Computed values

BeZnSn$_2$N$_4$ (space group I$\bar{4}$) was studied in PET-MAD-S 1.6+D3(BJ) (machine-learned potential), where its wavenumber of the lowest-lying optical phonon at the Brillouin zone centre (negative if imaginary) equals 156.2 cm⁻¹. γ′-Pt$_3$Al was studied in optB86b-vdW, where its calculated electronic band gap equals 0.00 eV. Within MACE-MPA-0 (machine-learned potential), Ti$_4$NbCu$_3$ (space group P4/mmm) is found to have a C44 of 55.50 GPa and a Hill-averaged Poisson ratio of 0.401. K$_2$Na$_2$SnO$_4$ (space group C2/m) was studied in evGW0@r2SCAN, where its calculated minimum direct energy gap equals 2.939 eV. Within PET-MAD-S 1.6 (machine-learned potential), Si$_2$CGe (space group P3m1) (remark: without LO-TO splitting) is found to have a highest phonon wavenumber at q = 0 (without LO–TO splitting) of 809 cm⁻¹. Within r²SCAN, Na$_2$HgSiS$_4$ (space group I$\bar{4}$2m) (at the lattice parameters of Na$_2$HgSiSe$_4$) is found to have a wavenumber of the lowest-lying optical phonon at the Brillouin zone centre (negative if imaginary) of 45.22 cm⁻¹. CdPSeTe$_2$ (space group C2/m) was studied in PBE0, where its calculated minimum direct energy gap equals 2.231 eV. Within PET-OMat-S+D3(BJ) (machine-learned potential), CuGa3P2Te2 (space group P-4m2) is found to have a B$_0$ of 67 GPa.